{"compound": "β-Si3N4", "system": "Al_Si-H_i pair, charge -1, spin 1/2, about Cs symmetry, nucleus: Si with 4 N at 1.73 to 1.74 Å, 2.74 Å from the atom with the most spin", "method": "DFT-HSE06", "remark": "this charge is never the stable one", "net spin within the atom's Voronoi cell [electrons]": -0.001, "local p-channel spin population (PAW-sphere projection) [electrons]": -0.001, "d-projected spin magnetization within the atom's PAW sphere [electrons]": -0.001}
{"compound": "amorphous In-Ga-Zn-O (In:Ga:Zn = 5:1:6)", "system": "Zn atom (bonded to 4 O at 1.92 to 2.06 Å), quenched sample no. 3, free of defects", "method": "DFT-r2SCAN", "remark": "such values missed their lab check; a learned potential made the glass", "⁶⁷Zn quadrupole coupling C_Q (eQV_zz/h) [MHz]": 23.9, "EFG asymmetry parameter η": 0.30}
{"compound": "amorphous HfO2 between TiN(001) electrodes with 5.2 more O per nm²", "system": "O atom (bonded to 1 Si at 1.66 Å and 2 Hf at 2.23 to 2.27 Å; bonded to the added Si; 2.0 Å into the amorphous HfO2 from the electrode's outer plane) at Si on Ti's site (0.9 Å outside the electrode's outer plane) in a stack", "method": "DFT-r2SCAN", "remark": "one small model of the interface; the stack has a lower, rebuilt form; includes a wider rearrangement of the stack; atoms move off their sites", "ground-state Bader charge of O [e]": -1.54, "electron accumulation on the atom upon its core ionization, counted over bands within approx. 1 eV of the Fermi level": 0.00}
{"compound": "rock salt MgO", "system": "B_Mg-V_Mg pair, ground-state configuration in each charge state", "method": "DFT-HSE06", "remark": "not checked against measurements", "relaxation volume in charge state -1 with the Fermi level at the valence band maximum [Å3]": 2.0, "charge-state -1 relaxation volume, Fermi level pinned to the conduction band edge [Å3]": -8.3, "biaxial strain coefficient of the defect formation energy ((001) plane, tensile positive), lowest value over all orientations, charge state -1, Fermi energy at the valence-band edge [meV/%]": -51, "maximum dE_f/dε over defect orientations for biaxial tensile strain in the (001) plane, q = -1, EF at the VBM [meV/%]": 17, "dE_f/dε for uniaxial stress ∥ [110] (ε > 0 in tension, q = -1, EF = E_VBM, min. over orientations) [meV/%]": -51, "upper limit over orientations of the formation energy vs. tensile strain slope, uniaxial stress along [110], charge -1, Fermi energy at the valence band edge [meV/%]": 43}
{"compound": "gaseous WFCl⁻", "system": "quartet, anion of: chlorofluorotungsten", "method": "B2GP-PLYP-D3(BJ)//ωB97X-D3(BJ)", "remark": "a ground state's spin is unsure", "ΔE_elec(sextet − quartet) [eV]": 0.39}
{"compound": "(111)-oriented polar orthorhombic Hf0.5Zr0.5O2 (space group Pca2_1) between short-circuited (0001)-oriented ruthenium electrodes", "system": "6 cation planes thick, ordered alloy, hcp Ru strained to fit the film, abrupt single-domain model, polarization counted from cubic fluorite, with 1/4 O removed for each outermost cation at its top interface, polarized toward the top interface, at the interface that the polarization points toward", "method": "r2SCAN+rVV10", "remark": "not checked against measurements", "height of the first electrode layer above the film's outermost cations [Å]": 2.67, "corrugation of the electrode plane nearest the film [Å]": 0.17, "Bader charge summed over the near half of the electrode, per interface area [e/nm²]": -2.49, "average atoms-in-molecules (AIM) charge q(O) of the film's outermost oxygen [e]": -1.29, "z(outermost O) − z(outermost cations) in the film (z pointing outward) [Å]": 0.69}
{"compound": "gaseous Si(NH2)2", "system": "name: diamidosilicon", "method": "ωB97X-D3(BJ)", "Hirshfeld charge of the silicon atom [e]": 0.18, "charge on each amido ligand (Hirshfeld) [e]": -0.09}
{"compound": "product complex of the gas-phase ligand exchange Ir(acac)(CO)2 + BCl3 → IrCl(CO)2 + BCl2OC(CH3)(CHC(CH3)(O))", "system": "singlet; acac: acetylacetonate", "method": "ωB97X-D3(BJ)", "entropy relative to the separated reactants at 298 K and 1 bar [J/(mol K)]": -167.6, "r(Ir–Cl) for the extra bond linking the two reactants [Å]": 2.43, "Mayer bond order of the additional Ir–Cl bond between the two reactants": 0.44, "overall charge on the first reactant's atoms by Hirshfeld (stockholder) partitioning [e]": 0.29}
{"compound": "SiHCl3 adsorbed on bare TiN(100)", "system": "coverage 0.86 per nm², reacted: split into SiHCl2 (on Ti) and Cl (on Ti), 1 Si-Cl bond opened", "method": "r2SCAN+rVV10", "remark": "this method missed its lab check; other products may be lower", "reactive chemisorption energy, gas-phase reference (negative = exothermic) [eV]": -2.50}
{"compound": "layer of ethylbenzene adsorbed on the Ru(0001) surface", "system": "1.02 nm² cell, PhEt: ethylbenzene", "method": "rev-vdW-DF2", "remark": "not checked against measurements", "mean adsorption energy (per adsorbate, negative for favorable adsorption) at a surface density of 1.0 nm⁻² [eV]": -2.62, "mean adsorption energy (per adsorbate, negative for favorable adsorption) at a surface density of 2.0 nm⁻² [eV]": -2.17, "mean adsorption energy (per adsorbate, negative for favorable adsorption) at a surface density of 2.9 nm⁻² [eV]": -1.51}
{"compound": "cubic CeO2", "system": "point defect Al_Ce", "method": "r2SCAN with HSE06 band edges", "remark": "r2SCAN misplaces the host's 4f levels; the host's gap may be too narrow; the carriers probably lie mostly on the host's atoms; this method missed its lab check", "(2+/3+) charge transition level above the VBM [eV]": 0.64, "(2+/3+) charge transition level below the CBM [eV]": 2.99, "(+/2+) charge transition level above the VBM [eV]": 1.05, "(+/2+) charge transition level below the CBM [eV]": 2.58, "(-/+) charge transition level above the VBM [eV]": 1.59, "(-/+) charge transition level below the CBM [eV]": 2.04}
{"compound": "(100) face of silicon, 2×1 reconstructed and covered with one chlorine per dimer atom, after 5.1 chlorine atoms per square nanometer are swapped for fluorine", "system": "recoil ejection of SiF from the surface, T = 0 K, supercell area 1.18 nm², one trajectory following a 8.482 eV outward normal recoil of the whole SiF species, with its Si atom 1.93 Å deeper than the topmost atom and 3 Si–Si bonds to the surface", "method": "r2SCAN molecular dynamics", "local moment μ(SiF) (within atomic spheres, t = 9 fs) [Bohr magnetons]": 0.00, "local moment μ(SiF) (within atomic spheres, t = 18.85 fs) [Bohr magnetons]": 0.00, "local moment μ(SiF) (within atomic spheres, t = 30.7 fs) [Bohr magnetons]": 0.17, "local moment μ(SiF) (within atomic spheres, t = 45.44 fs) [Bohr magnetons]": 0.13, "local moment μ(SiF) (within atomic spheres, t = 61.2 fs) [Bohr magnetons]": 0.02, "local moment μ(SiF) (within atomic spheres, t = 80.99 fs) [Bohr magnetons]": 0.00}
{"compound": "amorphous In-Ga-Zn oxide (In:Ga:Zn = 3:1:2)", "system": "In atom (with a share of the trapped electrons; neighbours O at 2.24, 2.26, 2.29, 2.30 and 2.34 Å; nearest metal Ga at 2.61 Å; 2.34 Å from the defect) at interstitial H (charge -1; as a hydroxyl; nearest metals In at 2.3 Å, In at 2.4 Å, In at 2.4 Å, In at 2.8 Å and In at 2.9 Å)", "method": "r2SCAN ΔSCF", "remark": "not checked against measurements; a learned potential made the glass; it may ionize in a larger cell; metals trap two of the electrons, and in HSE06 such forms are almost never as stable as charge +1; without the cell's charged background, about 0.2 eV higher per unit of positive charge", "In 3d XPS binding energy shift vs. the mean over In atoms in the defect-free film [eV]": -0.26}
{"compound": "amorphous Al2O3 film on a monolayer of WSe2", "system": "mean line of the regular O atoms inside the amorphous Al2O3 in a stack", "method": "PBEsol on HSE06+D3(BJ) geometries", "remark": "one small model of the interface", "σ of the initial-state O 1s core-level shifts over atoms [eV]": 0.43}
{"compound": "Hf0.5Zr0.5O2:Yb (Pca2₁, 12.5% cation-site substitution, 3.12% of O sites vacant for charge balance)", "system": "no applied stress, one SQS realization with cell contents Hf14Zr14Yb4O62", "method": "DFT-HSE06", "remark": "not checked against measurements; 4f levels left out", "calculated bandgap (counting any defect levels) [eV]": 5.37}
{"compound": "parallel bilayer of GaSe-type AlTe on InSe in AbbA BccB stacking", "system": "sites labeled bottom to top, uppercase for anions and lowercase for cations, strained to the same lattice parameter", "method": "r2SCAN+rVV10", "remark": "not checked against measurements", "valence-band maximum (VBM) energy referenced to the upper vacuum level, at a fraction 0.19 of the path from Γ to K [eV]": -5.454, "share of the VBM partial charge density in layer 1 from the bottom [%]": 23, "share of the VBM partial charge density in layer 2 from the bottom [%]": 77, "conduction band edge at Γ with respect to the vacuum level above the slab [eV]": -4.124, "layer-projected weight of the conduction band minimum (CBM) on layer 1 from the bottom [%]": 91, "layer-projected weight of the conduction band minimum (CBM) on layer 2 from the bottom [%]": 9}